DFT results

r2SCAN+rVV10 gives Ba/Ta co-substituted HfO2 (monoclinic, P21/c) with cation fractions of 6.25% and 12.5%, respectively (fully relaxed, single Hf26Ta4Ba2O64 SQS) a mean Z* of Ta of 6.19 e, a mean Z* of Hf of 5.20 e, a mean Z* of Ba of 2.88 e and a mean Z* of O of -2.59 e.